DFT results

[PBEsol ΔSCF on r²SCAN+rVV10 geometries] clean Si(111) 2×2, adatom/rest-atom reconstructed, surface Si atom (bonded to 3 Si, and to C of the adsorbate; 1.2 Å below the adsorbate-free surface's top heavy atom) beside reacted acetic acid (inserted into a surface Si-Si bond), coverage 0.65 per nm² (remark: the real surface's full reconstruction is left out; other products may be lower): core-level Si 2p3/2 binding energy (from the vacuum level of the adsorbate-free surface, calibrated to one measured line) = 104.34 eV, core-level Si 2p3/2 binding-energy shift (relative to the substrate's own line) = 0.11 eV
[harmonic transition-state theory on r²SCAN+rVV10//rev-vdW-DF2] reaction CH₃CH(CH₃)OH* → CH₃C(CH₃)OH* + H* on Ru(0001) precovered with 1.3 DMBD per nm², 1.59 nm² cell, dmbd: 2,3-dimethylbutadiene (remark: the same calculation in rev-vdW-DF2 missed its lab check on clean surfaces' barriers; may be too fast, as any rise to the separated fragments isn't counted): log10 of the forward rate constant in s⁻¹ (200 °C) = 5.7, log10 of the forward rate constant in s⁻¹ (300 °C) = 6.8, log10 of the forward rate constant in s⁻¹ (400 °C) = 7.7
[r²SCAN+rVV10] amorphous Si₄O₅N₂ network, reaction Si-O + HCl → Si-Cl + H-O of one molecule with one Si-O bond, at one 1.61 Å bond picked as typical, with the attacked Si bonded to 2 O and 2 N, and the leaving O to 2 Si at an angle of 167° to the bond (remark: a learned potential made the glass): calculated gap of the cell at Γ (before the molecule comes) = 4.25 eV, calculated gap of the cell at Γ (with the molecule beside it, before it reacts) = 4.33 eV, calculated gap of the cell at Γ (in the product) = 4.31 eV
[PBEsol on HSE06 geometries] wurtzite zinc(II) oxide in P6₃mc, complex formed by a Mg-for-Zn substitution and a Li-for-Zn substitution (MgZn–LiZn), charge 0, spin 1/2, about Cs symmetry (remark: another electronic state than HSE06's): net spin on all the Li atoms = 0.00 electrons, net spin on all the Mg atoms = 0.00 electrons, net spin on all the O atoms = 0.82 electrons, net spin on all the Zn atoms = 0.18 electrons
[rev-vdW-DF2] Nb in place of one Pd atom in the top plane of the Pd(100) surface: height of Nb above the clean surface's top atoms = -0.17 Å, displacement of Nb from the lattice site = 0.17 Å, distance from Nb to the nearest Pd = 2.61 Å, Bader charge of Nb = 1.37 e, largest displacement of a host atom = 0.16 Å
[HSE06] interstitial O near the interface of amorphous Hf0.5Zr0.5O2 on amorphous SiO2, 5.8 Å into the amorphous Hf0.5Zr0.5O2 from interface 2, bonded to 2 O at charge +2, bonded to 1 Hf + 2 Zr at charge -2 (remark: one site in one model; a metastable level; its depth differs with its charge; this method missed its lab check): transition level above valence band of amorphous Hf0.5Zr0.5O2 (+2/+1) = 1.44 eV, transition level below conduction band of amorphous Hf0.5Zr0.5O2 (+2/+1) = 3.87 eV, transition level above valence band of amorphous SiO2 (+2/+1) = 2.02 eV, transition level below conduction band of amorphous SiO2 (+2/+1) = 5.45 eV, transition level above valence band of amorphous Hf0.5Zr0.5O2 (0/-1) = 2.49 eV, transition level below conduction band of amorphous Hf0.5Zr0.5O2 (0/-1) = 2.82 eV
[DD-PBE0 on HSE06 geometries] low quartz (silicon dioxide), complex formed by an interstitial K atom and a Ge-for-Si substitution (Kᵢ–Ge_Si), charge 0, spin 1/2, about C1 symmetry, nucleus: K with 8 O at 2.43 to 2.88 Å, part of the defect, 3.09 Å from the atom with the most spin (remark: this charge is never the stable one; the isotropic part lacks core polarization): isotropic ³⁹K hyperfine coupling a = 0.62 MHz, axial ³⁹K hyperfine coupling b (A∥ = a + 2b) = 0.09 MHz
[HSE06] missing O atom with F added, near the boundary of amorphous HfO₂ on amorphous In₂O₃, 0.6 Å into the amorphous In2O3 from interface 1 (remark: one site in one model; a lower state of another sort isn't counted; a lower structure may be missing; not checked against measurements): binding energy (positive if bound) relative to interstitial F 5.8 Å into the amorphous In2O3 (Fermi level at the VBM of amorphous In2O3) = 1.36 eV, binding energy (positive if bound) relative to interstitial F 5.8 Å into the amorphous In2O3 (Fermi level at mid-gap of amorphous In2O3) = 1.36 eV
[harmonic transition-state theory on r²SCAN+rVV10//rev-vdW-DF2] surface step Al(CH₃CH(CH₂)CH₃)F₂* → AlF₂* + CH₃CH(CH₂)CH₃* on ZrAl₃(110) (D023 structure, Al-terminated) (remark: the same calculation in rev-vdW-DF2 missed its lab check on barriers): log10 of the forward rate constant in s⁻¹ (200 °C) = 6.6, log10 of the forward rate constant in s⁻¹ (300 °C) = 7.7, log10 of the forward rate constant in s⁻¹ (400 °C) = 8.5, log10 of the backward rate constant in s⁻¹ (300 °C, per site at unit coverages) = 11.9, log10 of the reaction probability per collision from the gas (300 °C) = 0.0
[r2SCAN] amorphous Ga2O3, Ga atom (with a share of the trapped electrons; neighbours O at 1.86, 1.97 and 1.97 Å; nearest metal Ga at 2.62 Å; 1.56 Å from the defect) at an O vacancy (charge 0; the missing O was bonded to 3 Ga; nearest metals Ga at 1.6 Å, Ga at 1.7 Å, Ga at 1.8 Å, Ga at 3.2 Å and Ga at 3.4 Å) (remark: not checked against measurements; a learned potential made the glass; with the core hole its sign may differ): initial-state Ga 1s binding-energy shift (relative to its element's mean in the defect-free film) = -0.01 eV, initial-state Ga 1s binding-energy shift (relative to the same atom without the defect) = 0.15 eV
[RPBE] interfacial diffusion of S at the Cu(111)/α-quartz SiO₂(0001) coincidence interface with O termination, matched at 4:1 surface cells, rotated by 0°, SiO2 strained by 2.8% and 2.8% (remark: the same calculation in r2SCAN missed its lab check; an idealized interface): energy of the substitutional S above the most stable state of S there = 0.00 eV, energy of the pair of substitutional S and a vacancy on Cu sites above the most stable state of S there = 0.14 eV, energy of the S interstitial or interstitialcy above the most stable state of S there = 0.63 eV
[transition-state theory with Eckart tunneling on ωB97M-V//ωB97X-D3(BJ)] the gas-phase protolysis MoO2F2 + (CH3)2NNH2 → MoO2(CH3N(CH3)NH)F + HF (remark: this method missed its lab check on rates): log10 of the rate constant in cm³ molecule⁻¹ s⁻¹ (100 °C, high-pressure limit) = -16.1, log10 of the rate constant in cm³ molecule⁻¹ s⁻¹ (200 °C, high-pressure limit) = -15.9, log10 of the rate constant in cm³ molecule⁻¹ s⁻¹ (300 °C, high-pressure limit) = -15.8, log10 of the rate constant in cm³ molecule⁻¹ s⁻¹ (400 °C, high-pressure limit) = -15.7
[ωB97M-V//ωB97X-D3(BJ)] gas-phase ligand exchange Ir(acac)(cod) + Al(CH3)3 → Ir(CH3)(cod) + Al(acac)(CH3)2, acac: acetylacetonate, cod: 1,5-cyclooctadiene: Eckart tunneling factor at the highest transition state (100 °C) = 1, Eckart tunneling factor at the highest transition state (200 °C) = 1, Eckart tunneling factor at the highest transition state (300 °C) = 1, Eckart tunneling factor at the highest transition state (400 °C) = 1
[r2SCAN] monoclinic hafnia, complex formed by a Ta-for-Hf substitution and a Si-for-Hf substitution (TaHf–SiHf), charge +1 (remark: such values missed their lab check, which had only other elements): initial-state Hf 4f binding-energy shift from the perfect crystal (one atom 4.0 Å from the defect's centre) = 0.44 eV, initial-state Hf 4f binding-energy shift from the perfect crystal (one atom 4.5 Å from the defect's centre) = 0.48 eV, initial-state Hf 4f binding-energy shift from the perfect crystal (one atom 4.6 Å from the defect's centre) = 0.10 eV
[HSE06] vanadium on Mo's site beside O on Te's site in free-standing monolayer 2H-MoTe2 (remark: not checked against measurements): binding energy (positive if they attract) (between neutral defects) = 0.31 eV
[RPBE//rev-vdW-DF2] surface step CH₃OH* + F* → CH₃O* + HF* on an Ir(211) slab carrying 12.8 preadsorbed F atoms per nm², 1.09 nm² cell (remark: not checked against measurements; the layer rearranges into a higher form than its reference, and a lower one may exist; an adsorbed state may be short-lived): reaction energy (each species adsorbed separately) = 1.58 eV